Calculated properties

## single Mo adatom on one layer of pseudomorphic Pt on Ir(111)
RPBE results
remark: not checked against measurements; functionals disagree on its spin; the added element's arrangement is assumed
hopping diffusion barrier in the easiest direction: 0.147 eV

## a single Cu adatom on Cu(100) with Cr in a quarter of its top layer
DFT-PBEsol results
remark: not checked against measurements; the added element's arrangement is assumed
hopping diffusion barrier in the easiest direction: 0.624 eV
barrier for exchange with a surface atom: 0.861 eV

## isolated Cu adatom on Mo(110) whose top layer contains Al at a fraction of 1/4
DFT-PBEsol results
remark: not checked against measurements; the added element's arrangement is assumed
hopping diffusion barrier in the easiest direction: 0.435 eV

## lone Mo ad-atom on Rh(110)
RPBE results
remark: the same calculation in r2SCAN+rVV10 missed its lab check on barriers; the adatom is metastable, as it's lower once it enters or rearranges the surface
hopping diffusion barrier in the easiest direction: 0.360 eV
hopping diffusion barrier in the second easiest direction: 1.665 eV
barrier for exchange with a surface atom: 0.350 eV

## single Ir adatom on fcc Co(100)
RPBE results
remark: the same calculation in r2SCAN+rVV10 missed its lab check on barriers
hopping diffusion barrier in the easiest direction: 1.004 eV

## lone W ad-atom on Au(111)
DFT-PBEsol results
remark: the same calculation in r2SCAN+rVV10 missed its lab check on barriers; the adatom is metastable, as it's lower once it enters or rearranges the surface
hopping diffusion barrier in the easiest direction: 0.047 eV
barrier for exchange with a surface atom: 0.264 eV

## isolated Cu adatom on Ru(0001) whose top layer contains Ag at a fraction of 1/4
DFT-PBEsol results
remark: not checked against measurements; the added element's arrangement is assumed
hopping diffusion barrier in the easiest direction: 0.484 eV

## a single Pt adatom on Al(111)
DFT-PBEsol results
remark: the same calculation in r2SCAN+rVV10 missed its lab check on barriers
hopping diffusion barrier in the easiest direction: 0.067 eV
barrier for exchange with a surface atom: 0.427 eV